Computed values

In impurity in the Σ5 (001) twist GB of fcc Rh, one solute atom per 0.72 nm²; r²SCAN (remark: not checked against measurements); E(solute at its most stable site on either fracture surface) − E(solute on a substitutional site in bulk Rh): -1.45 eV